Simulation summary

According to r²SCAN+rVV10, brizziite (NaSbO₃) has a bulk modulus B0 of 89 GPa. At the an optimally tuned hybrid (PBE-based) level, TaMgLaPbO₆ in R3 shows a tuned amount of Fock exchange in the short range of 21.9 % and a mean-square spread of the Wannier orbital chosen for optimal tuning of 2.17 Å².